Crystal & System & Theory & Remark & ²⁷Al Fermi contact coupling A$_{iso}$ [MHz] & ²⁷Al dipolar hyperfine coupling b (A$_{∥}$ = a$_{iso}$ + 2b) [MHz] \\
\hline
α-Al$_{2}$O$_{3}$ & aluminum-site gallium neighboring aluminum-site lanthanum, charge +2, spin 1, about C1 symmetry, nucleus: Al with 6 O at 1.78 to 2.24 Å, 6.63 Å from the atom with the most spin & r2SCAN on HSE06 geometries & the isotropic part lacks core polarization & -7.72 & -0.24 \\